calcium gold silicide (Ca2Au5Si2) (space group P4/mmm) was studied in r2SCAN, where its absorption cross section per unit volume of a small sphere in water from 400 to 700 nm equals 18 μm²/μm³ and its absorption cross section per unit volume of a small sphere in water from 700 to 1350 nm equals 4.9 μm²/μm³. Within r2SCAN, yttrium iridium silicide (Y2Ir3Si5) (space group Ibam) is found to have an average QTAIM charge of Y of 1.77 e, an average QTAIM charge of Ir of -2.12 e and an average QTAIM charge of Si of 0.56 e.